Simulation summary

otherwise H-covered Si(001)-2×1, with its top two layers of Ge, reaction Cl* + H* → HCl(g) (recombinative desorption) at the two atoms of one dimer (Ge-Cl and Ge-H), 2.36 nm² cell by RPBE//r2SCAN+rVV10 (remark: not checked against measurements) -> ΔE to the non-interacting products (reaction energy) 1.42 eV, reaction energy to the adsorbed products, before desorption 1.45 eV, E_des (product) -0.03 eV
TaBr4_ads → TaBr3_ads + Br_ads on aluminum-terminated Al3Ta(110) by r2SCAN+rVV10//rev-vdW-DF2 (remark: the same calculation in rev-vdW-DF2 missed its lab check) -> activation energy (Ea) relative to the adsorbed reactant state 0.38 eV
gas-phase electron-impact dissociative ionization e + PbS2 → PbS⁺ + S + 2e by r2SCAN-D4//ωB97X-D3(BJ) (remark: not checked against measurements) -> minimum energy thermochemically required for the reaction at 0 K 10.71 eV
pristine NiAl (110) facet, surface Ni atom (bonded to 6 Al and 3 Ni, and to N of the adsorbate; level with the adsorbate-free surface's top heavy atom) beside reacted N2O (split into N2 (on Ni) and O (on Al and Ni)), at a coverage of 1.08/nm² by r2SCAN+rVV10 (remark: other products may be lower) -> d_min(Ni–Al) 2.41 Å, maximum Ni–Al bond length 2.67 Å, minimum bond distance r_min(Ni–Ni) 2.78 Å, d_max(Ni–Ni) 2.90 Å, substrate–adsorbate bond distance d(Ni–N) 1.84 Å
gaseous Ru(OMe)3, name: trimethoxoruthenium by binary-encounter-Bethe (BEB) theory on Hartree-Fock orbitals with an ωB97M-V threshold (remark: not checked against measurements; its ionization threshold is unsure; Hartree-Fock's electronic state may differ from DFT's) -> total electron-impact ionization cross section at 10 eV 0.135 Å², total electron-impact ionization cross section at 12 eV 0.378 Å², total electron-impact ionization cross section at 15 eV 1.68 Å², total electron-impact ionization cross section at 20 eV 4.83 Å², total electron-impact ionization cross section at 30 eV 10.3 Å², total electron-impact ionization cross section at 50 eV 15.4 Å²
an O vacancy with added 2 H near the interface of amorphous HfO2 on amorphous In3GaZn2O8, 0.0 Å into the amorphous HfO2 from interface 2 by HISS (remark: one site in one model; includes a wider rearrangement of the stack; a lower structure may be missing; the passivant doesn't stay bonded at the defect; a nearby site is lower; a lower state of another sort isn't counted; not checked against measurements) -> energy released on binding 2 free H atoms, for EF = E_VBM of amorphous In3GaZn2O8 10.87 eV, binding energy of 2 H relative to free atoms (positive = bound), with the Fermi level at midgap of amorphous In3GaZn2O8 7.69 eV
Ni2Si (Pnma), vacancy on the Ni sublattice by r2SCAN (remark: not checked against measurements) -> saddle-point volume minus initial-state volume for a jump along c 2.9 Å^3, ν* (Vineyard), ∥ c 3.3 THz, unstable-mode frequency (magnitude) at the saddle point for diffusion along [001] 4.1 THz
initially clean anatase TiO2(101) after substitution of 5.2 O atoms per nm², each by 2 Cl, removal of one surface atom as TiCl4(g), cell area 1.16 nm² by HSE06//r2SCAN+rVV10 (remark: not checked against measurements; an upper bound) -> energy of removal at the most favourable site found, using surface ligands where any are needed 0.44 eV
O vacancy with added NH near the interface of amorphous Al2O3 on bixbyite In2O3(001), d_int = 0.1 Å (in a-Al2O3, from interface #1) by r2SCAN (remark: one site in one model; shallow levels aren't counted) -> lowest-energy charge state when the Fermi level lies at the valence band edge of bixbyite In2O3 1 e, equilibrium charge state (EF at the CBM of bixbyite-type In2O3) 0.00 e
CH3CH(CH2)O adsorbed on Si/Ti-terminated C54-TiSi2(131) (axes a < b < c) by r2SCAN+rVV10//rev-vdW-DF2 (remark: the same calculation in rev-vdW-DF2 missed its lab check) -> formation energy (gas-phase references: CH4, H2O, H2) 0.78 eV
a-Hf2Si2O5N2, reaction Si-O + H2O → Si-OH + H-O of one molecule with one Si-O bond, typical-bond average, N = 3 by rev-vdW-DF2 on r2SCAN+rVV10 geometries (remark: barely checked against measurements; a learned potential made the glass; probably about 0.2 eV too low, to judge by coupled cluster on molecules; the search is unsure in glasses with a metal; at some sites the attacked bond doesn't fully break; a higher saddle may lie on the way; at some sites a higher saddle may lie on the way) -> saddle-point energy (isolated molecule + pristine glass taken as zero) 1.71 eV
Ge at the Mo Σ3 (111) symmetric tilt GB with [1-10] tilt axis (bcc), area per solute atom of 0.69 nm² by r2SCAN (remark: only its sign was checked against measurements) -> Rice-Wang change in work of separation per solute atom, solute left in its as-cleaved position (negative if embrittling) -0.09 eV, change in work of separation per area, solute retained at the site exposed by cleavage -0.02 J/m2
the gas-phase dissociative ionization e⁻ + SnFBr2 → SnFBr + Br⁺ + 2 e⁻ by B2GP-PLYP-D3(BJ)//ωB97X-D3(BJ) (remark: not checked against measurements) -> minimum energy thermochemically required for the reaction at 0 K 12.90 eV
a-InGaZnO4 (low density, 4.75 g/cc), Zn atom (bonded to 4 O at 1.89 to 2.06 Å), defect-free, melt-quenched sample 3 by r2SCAN (remark: such values missed their lab check; a learned potential made the glass) -> ⁶⁷Zn quadrupole coupling C_Q (eQV_zz/h) 27.1 MHz, quadrupolar asymmetry 0.72
a C dangling bond (backed by three Si) with added F near the interface of SiO2 on the polar faces of 4H-SiC (model 3), 0.9 Å into the 4H-SiC from interface 2, the C face, (000-1), of 4H-SiC against SiO2 by HSE06 (remark: one site in one model; this method missed its lab check) -> C-13 Fermi contact hyperfine constant A_iso of the most spin-polarized atom, charge state -1 183.5 MHz
CCHCHCHCCHC* + O* → CCHCCHCHCC* + OH* step on the (10-11) surface of Ru by harmonic transition-state theory on RPBE//rev-vdW-DF2 -> log10 of the forward rate coefficient in s⁻¹ per surface site at 200 °C, for unit coverages of the reactants -5.1, log10 of the forward rate coefficient in s⁻¹ per surface site at 300 °C, for unit coverages of the reactants -1.9, log10 of the forward rate coefficient in s⁻¹ per surface site at 400 °C, for unit coverages of the reactants 0.3, log10(k_rev/s⁻¹) at 300 °C, per site at unit coverages 3.9
AlN(0001) fully covered by NH2 and NH3 in a 3:1 ratio, one per top Al site, reaction NH2* + BuPO3H2 → O2P(OH)Bu* + NH3 (BuPO3H2 = butylphosphonic acid), supercell area of 1.00 nm² by HSE06-D3(BJ)//r2SCAN+rVV10 (remark: not checked against measurements; the polar slab has an unscreened field) -> reaction energy including product desorption, relative to the separated reactants -1.21 eV
Li2La2Si3 (Cmcm), r²SCAN meta-GGA geometry, axes labelled b, c, a from longest to shortest by LAK + Boltzmann transport with a constant mean free path (remark: the same calculation in r2SCAN missed its lab check; the mean Hall coefficient's sign depends on the scattering that is assumed; so anisotropic that a polycrystal's value can lie far from the mean) -> ordinary low-field Hall coefficient RH for B ∥ a at 295 K (negative for electrons) -41.0 ×10⁻¹⁰ m³/C, ordinary low-field Hall coefficient RH for B ∥ b at 295 K (negative for electrons) 11.7 ×10⁻¹⁰ m³/C, ordinary part of the weak-field Hall coefficient at 295 K for H//c (RH < 0 if electron-like) -19.0 ×10⁻¹⁰ m³/C, directionally averaged low-field Hall coefficient R0 at T = 295 K -16.1 ×10⁻¹⁰ m³/C
amorphous In-Zn oxide (In:Zn = 1:3), Zn atom (neighbours O at 1.98, 2.02, 2.03 and 2.18 Å; nearest metal Zn at 2.92 Å; 2.1 Å from the defect) at an O vacancy (charge +1; the missing O was bonded to 4 Zn; nearest metals Zn at 1.9 Å, Zn at 2.1 Å, Zn at 2.3 Å, Zn at 2.4 Å and Zn at 3.4 Å) by HSE06 on r2SCAN geometries (remark: a learned potential made the glass; the structure isn't a minimum in HSE06; it may ionize in a larger cell; this form is never the stable one in HSE06) -> s-channel spin population in the atom's projector augmented-wave sphere 0.014 electrons, p-orbital spin population in the atom's PAW sphere 0.013 electrons, atomic d spin population ρd within the PAW radius 0.007 electrons
one W atom on free-standing monolayer 1H-WS2 with O in place of one S of the upper face by HSE06+rVV10 on r2SCAN+rVV10 geometries (remark: the same calculation in r2SCAN+rVV10 missed its lab check) -> saddle-point energy for passing through, measured from the free-atom limit 0.20 eV, transition-state energy for passing through the sheet, relative to an adatom on the pristine sheet 1.56 eV
a-Si3N4 with 4.3 NH2/nm² and 4.3 NH/nm², reaction N-H* + MoCl5 → N-MoCl4* + HCl at a full inhibitor layer of butylamine (bound by BuNH2 → C4H11N*; 1.7 per nm²), supercell area 1.16 nm², p_gas = 10 Pa by transition-state theory on optB88-vdW//r2SCAN+rVV10 (remark: not checked against measurements; an unconfirmed saddle; its edge-sharing tetrahedra may be unusually reactive; one patch of a glass that a learned potential made; the slab has a lower form; with estimated vibrations) -> Arrhenius activation energy at 400 °C, relative to the adsorbed state 0.46 eV, log10(k/s⁻¹) from the adsorbed state at 400 °C 9.7, log10 of the reverse rate constant in s⁻¹ at 400 °C 11.7, lg of the reactive collision probability at the surface at 400 °C 0.0
surface dissociation step HCHO* + * → CH2* + O* on Ni/Si-terminated NiSi(111) by RPBE//rev-vdW-DF2 (remark: not checked against measurements) -> surface reaction energy ΔE, each adsorbate in its own cell -0.94 eV
Ni2Ga3 (P-3m1) by RPBE + Boltzmann transport (remark: the same calculation in r2SCAN missed its lab check) -> electrical resistivity due to phonon scattering at 373 K, current along a 10.2 uOhm cm, phonon-limited electrical resistivity along c at 373 K 15.4 uOhm cm, orientationally averaged phonon-limited resistivity at 373 K 11.5 uOhm cm
porous organosilicate glass (SiCOH) with two methyl groups to three Si (modelled as Si27C18O45H54), reaction Si-CH3 + HF → Si-F + CH4 of one molecule with one Si-CH3 bond, at one 1.83 Å bond picked as typical, with the attacked Si bonded to 3 O and 1 C, and the leaving C to 3 H and 1 Si at angles of 110°, 110° and 112° to the bond by r2SCAN+rVV10 (remark: this method missed its lab check on reaction energies; the glass is a bond-switching model) -> E(reacted glass) + E(gas-phase by-product) − E(pristine glass) − E(gas-phase reactant) -1.58 eV
gas-phase dissociative ionization e⁻ + MoMe → Mo⁺ + CH3 + 2 e⁻ by PBE0-D3(BJ)//ωB97X-D3(BJ) (remark: not checked against measurements) -> minimum energy thermochemically required for the reaction at 0 K 9.24 eV
zinc-blende BP, Ru-for-B substitution, defect charge +1, concentration 1e20 cm⁻³, carrier-phonon scattering not included by HSE06 (partly with r2SCAN force constants) + T-matrix and Boltzmann transport (remark: the same calculation in r2SCAN missed its lab check on dopants that give free carriers; from a small supercell, whose images affect the defect strongly) -> lattice thermal conductivity reduction at 300 K 70 %, defect-induced thermal resistivity at 300 K 4.4 m K/kW
RuAl (Pm-3m), free-standing [100] nanowire (d = 0.82 nm), 12 atoms/cell, cell formula Al6Ru6 by RPBE on rescaled r2SCAN geometries (remark: this method missed its lab check on elements' work functions) -> workfunction ϕ 4.21 eV
the gas-phase reaction Ni(MeCp)2 + H2O → Ni(MeCp)(OH) + MeCpH by transition-state theory on r2SCAN-D4//PBE0-D3(BJ) (remark: not checked against measurements; the saddle lies below the separated products; the barrier from the reactants' complex may be much higher) -> common logarithm of the pseudo-unimolecular rate constant in s⁻¹ at 200 °C with the co-reactant at 100 Pa -7.5, common logarithm of the pseudo-unimolecular rate constant in s⁻¹ at 300 °C with the co-reactant at 100 Pa -5.7, common logarithm of the pseudo-unimolecular rate constant in s⁻¹ at 400 °C with the co-reactant at 100 Pa -4.5
aqueous Ga(OH)F(H2O)-OGa(OH)2(H2O) + HF2⁻ reaction (Ga–O cleavage, Ga2O3 cluster model), 3 additional explicit water molecules, 1 M etchant, pathway in which the metal first binds the incoming group by r2SCAN-D4/SMD//B3LYP-D4 (remark: this method missed its lab check; the change with temperature is unreliable; the metal has fewer neighbors than in many solids, so may react far more easily than its film; the metal may hold too few waters; ωB97M-V's barriers on metals are below measured ones; forms with a further bridge, which can be much lower, were left out) -> log10(k_Eyring/s⁻¹) per bond at 80 °C with 1 mol/L etchant 7.9
gaseous BCl3(NH3)⁻, doublet, in loosely held pieces, anion of: amminetrichloroboron by ωB97X-D3(BJ) (remark: the ion is at best metastable) -> vibrational zero-point energy 1.155 eV, lowest vibrational frequency in the harmonic approximation 65 cm⁻¹, maximum harmonic wavenumber ν̃_max 3582 cm⁻¹
gas-phase reaction Al(CH3)2Cp → Al(CH2)Cp + CH4 by ωB97M-V//PBE0-D3(BJ) (remark: not checked against measurements) -> reaction enthalpy at 298 K 232.6 kJ mol⁻¹
hexafluorobutadiene adsorbed on Si(100)-(2×1), with one OH and one H on each dimer, and every OH on the same side of the row, coverage 0.85 per nm², reacted: split into C4F5 (on Si) and F (on Si), 1 C-F bond opened by r2SCAN+rVV10 (remark: not checked against measurements; other products may be lower) -> energy of reactive adsorption from the gas phase, negative for exothermic adsorption -2.88 eV